DFT results

crystal, case, functional, remark, result
"CsCl-type RuAl(110) / NaCl-type TiN(111) (7 atomic planes, N-terminated) / CsCl-type RuAl(110) junction", "listed from the bottom up, matched at 6:10:6 surface cells, strained by up to 1.6%, each crystal's close-packed rows turned from the last one's by 19° then 19°", r²SCAN, an idealized interface, interlayer spacing (between the lower RuAl and the TiN) 1.65 Å; shortest Al-N distance (between the lower RuAl and the TiN) 1.90 Å; shortest Al-Ti distance (between the lower RuAl and the TiN) 2.81 Å; shortest Ru-N distance (between the lower RuAl and the TiN) 1.93 Å; shortest Ru-Ti distance (between the lower RuAl and the TiN) 2.68 Å
junction with 4 atomic layers of bcc Nb(110) sandwiched between two bcc Mo(110) electrodes, "listed from the bottom up, strained by up to 3.1%, close-packed rows parallel", r²SCAN, an idealized interface, interlayer spacing (between the lower Mo and the Nb) 2.28 Å; shortest Mo-Nb distance (between the lower Mo and the Nb) 2.78 Å
rock-salt TiC(001) barrier layer of 4 atomic planes between fcc Ir(111) leads, "listed from the bottom up, matched at 16:11:16 surface cells, strained by up to 1.3%, each crystal's close-packed rows turned from the last one's by 4° then 4°, the two leads twinned", r²SCAN, an idealized interface; a lower structure may exist, interlayer spacing (between the TiC and the upper Ir) 1.99 Å; shortest C-Ir distance (between the TiC and the upper Ir) 1.98 Å; shortest Ti-Ir distance (between the TiC and the upper Ir) 2.48 Å
Al-terminated θ-CuAl2(110) / one sheet of h-BN / Al-terminated θ-CuAl2(110) junction, "listed from the bottom up, matched at 1:4:1 surface cells, strained by up to 2.2%, each crystal's close-packed rows turned from the last one's by 28° then 28°, taking the sheet's zigzag rows", r2SCAN+rVV10, an idealized interface, interlayer spacing (between the h-BN and the upper CuAl2) 3.10 Å; shortest B-Al distance (between the h-BN and the upper CuAl2) 3.41 Å; shortest B-Cu distance (between the h-BN and the upper CuAl2) 3.80 Å; shortest N-Al distance (between the h-BN and the upper CuAl2) 3.04 Å; shortest N-Cu distance (between the h-BN and the upper CuAl2) 3.55 Å
L12 Al3Sc(111) / one sheet of graphene / L12 Al3Sc(111) junction, "listed from the bottom up, matched at 3:16:3 surface cells, strained by up to 0.9%, each crystal's close-packed rows turned from the last one's by 30° then 30°, the two leads aligned, taking the sheet's zigzag rows", r2SCAN+rVV10, an idealized interface, interlayer spacing (between the lower Al3Sc and the graphene) 3.68 Å; shortest Al-C distance (between the lower Al3Sc and the graphene) 3.70 Å; shortest Sc-C distance (between the lower Al3Sc and the graphene) 3.84 Å
the L12 Al3Sc(111) / C54 TiSi2(001) junction, "listed from the bottom up, matched at 3:4 surface cells, strained by up to 2.7%, close-packed rows parallel, with a the shortest axis and c the longest", r²SCAN, an idealized interface, interlayer spacing (between the lower Al3Sc and the upper TiSi2) 2.25 Å; shortest Al-Si distance (between the lower Al3Sc and the upper TiSi2) 2.62 Å; shortest Al-Ti distance (between the lower Al3Sc and the upper TiSi2) 2.74 Å; shortest Sc-Si distance (between the lower Al3Sc and the upper TiSi2) 2.77 Å; shortest Sc-Ti distance (between the lower Al3Sc and the upper TiSi2) 2.96 Å
junction with 4 atomic layers of bcc Mo(110) sandwiched between two bcc W(110) electrodes, "listed from the bottom up, strained by up to 0.4%, close-packed rows parallel", r²SCAN, an idealized interface, interlayer spacing (between the Mo and the upper W) 2.23 Å; shortest Mo-W distance (between the Mo and the upper W) 2.74 Å
(110)-oriented bcc Ta/CsCl-type NiAl heterojunction, "listed from the bottom up, matched at 6:4 surface cells, each crystal's close-packed rows turned from the last one's by 16°", r²SCAN, an idealized interface, interlayer spacing (between the lower Ta and the upper NiAl) 2.31 Å; shortest Ta-Al distance (between the lower Ta and the upper NiAl) 2.78 Å; shortest Ta-Ni distance (between the lower Ta and the upper NiAl) 2.67 Å
bcc Mo(110) / 4 atomic planes of fcc Al(111) / bcc Mo(110) junction, "listed from the bottom up, strained by up to 2.8%, close-packed rows parallel", r²SCAN, an idealized interface; a layer is distorted or partly rebuilt, interlayer spacing (between the Al and the upper Mo) 2.14 Å; shortest Al-Mo distance (between the Al and the upper Mo) 2.63 Å
7-atomic-layer Ta-terminated rock-salt TaN(111) interlayer between two C11b-type WSi2(110) slabs, "listed from the bottom up, matched at 3:7:3 surface cells, strained by up to 3.4%, each crystal's close-packed rows turned from the last one's by 19° then 19°", r²SCAN, an idealized interface; a lower structure may exist, interlayer spacing (between the lower WSi2 and the TaN) 2.34 Å; shortest Si-N distance (between the lower WSi2 and the TaN) 3.62 Å; shortest Si-Ta distance (between the lower WSi2 and the TaN) 2.48 Å; shortest W-N distance (between the lower WSi2 and the TaN) 3.76 Å; shortest W-Ta distance (between the lower WSi2 and the TaN) 2.68 Å
fcc Ir(111) / 4 atomic planes of fcc Al(111) / fcc Ir(111) junction, "listed from the bottom up, strained by up to 2.5%, close-packed rows parallel, the two leads twinned", r²SCAN, an idealized interface; a layer is distorted or partly rebuilt, interlayer spacing (between the Al and the upper Ir) 2.01 Å; shortest Al-Ir distance (between the Al and the upper Ir) 2.56 Å
"MnP-type PtSi(010) / NaCl-type TiN(111) (7 atomic planes, N-terminated) / MnP-type PtSi(010) junction", "listed from the bottom up, matched at 3:13:3 surface cells, strained by up to 2.8%, each crystal's close-packed rows turned from the last one's by 1° then 1°", r²SCAN, an idealized interface; a lower structure may exist, interlayer spacing (between the lower PtSi and the TiN) 1.79 Å; shortest Si-N distance (between the lower PtSi and the TiN) 1.72 Å; shortest Si-Ti distance (between the lower PtSi and the TiN) 2.68 Å; shortest Pt-N distance (between the lower PtSi and the TiN) 2.04 Å; shortest Pt-Ti distance (between the lower PtSi and the TiN) 3.03 Å
bcc Mo(110) / Lu-terminated CrB-type LuSi(010) junction, "listed from the bottom up, matched at 9:4 surface cells, strained by up to 1.5%, each crystal's close-packed rows turned from the last one's by 19°", r²SCAN, an idealized interface, interlayer spacing (between the lower Mo and the upper LuSi) 2.45 Å; shortest Mo-Si distance (between the lower Mo and the upper LuSi) 2.56 Å; shortest Mo-Lu distance (between the lower Mo and the upper LuSi) 2.66 Å
Al-terminated θ-CuAl2(110) / 7 atomic planes of N-terminated rock-salt TaN(111) / Al-terminated θ-CuAl2(110) junction, "listed from the bottom up, matched at 3:7:3 surface cells, strained by up to 2.1%, each crystal's close-packed rows turned from the last one's by 17° then 17°", r²SCAN, an idealized interface, interlayer spacing (between the lower CuAl2 and the TaN) 1.61 Å; shortest Al-N distance (between the lower CuAl2 and the TaN) 1.91 Å; shortest Al-Ta distance (between the lower CuAl2 and the TaN) 2.96 Å; shortest Cu-N distance (between the lower CuAl2 and the TaN) 2.11 Å; shortest Cu-Ta distance (between the lower CuAl2 and the TaN) 3.18 Å
hcp Ru(0001) / 4 atomic planes of Mo2N (fcc metal with ordered N in half of its octahedral holes)(001) / hcp Ru(0001) junction, "listed from the bottom up, matched at 17:6:17 surface cells, strained by up to 2.3%, each crystal's close-packed rows turned from the last one's by 4° then 4°", r²SCAN, an idealized interface, interlayer spacing (between the lower Ru and the Mo2N) 2.30 Å; shortest Ru-N distance (between the lower Ru and the Mo2N) 2.13 Å; shortest Ru-Mo distance (between the lower Ru and the Mo2N) 2.47 Å
the CsCl-type NiAl(110) / Si-terminated fluorite CoSi2(111) junction, "listed from the bottom up, strained by up to 2.8%, each crystal's close-packed rows turned from the last one's by 9°", r²SCAN, an idealized interface, interlayer spacing (between the lower NiAl and the upper CoSi2) 1.94 Å; shortest Al-Si distance (between the lower NiAl and the upper CoSi2) 2.43 Å; shortest Al-Co distance (between the lower NiAl and the upper CoSi2) 2.59 Å; shortest Ni-Si distance (between the lower NiAl and the upper CoSi2) 2.20 Å; shortest Ni-Co distance (between the lower NiAl and the upper CoSi2) 2.60 Å